First-principles data

When CaPb2SnTe4 (calcium lead tin telluride) (P2/m, no. 10) is calculated with optPBE-vdW, the cell volume per atom is 34.7 Å³ per atom.
When LaYPdGa (Amm2) is calculated with BEEF-vdW, the cell volume per atom is 25.6 Å³ per atom.
We ran GGA-PBEsol on Ga2BN2P (Imm2, no. 44) and found that its cell volume per atom is 11.5 Å³ per atom.
When Ti4C2SnP (P-6m2, no. 187) is calculated with GGA-PBEsol, the cell volume per atom is 13.4 Å³ per atom.